DFT results

NbNS [P21/m, monoclinic]
functional: r2SCAN+rVV10
mass density: 4.45 g/cm³
E_coh per atom: 5.92 eV atom⁻¹

LaCo2B2N [I4/mmm]
functional: DFT (r2SCAN)
formation enthalpy: -0.69 eV atom⁻¹

BaSrCdSb2 (barium strontium cadmium antimonide) [Cmc21, orthorhombic]
functional: DFT (r2SCAN)
clamped-ion dielectric permittivity ε(∞): 10.18

Mg3OsH8 [C2]
functional: DFT (r2SCAN)
formation energy with respect to competing phases: 50 meV atom⁻¹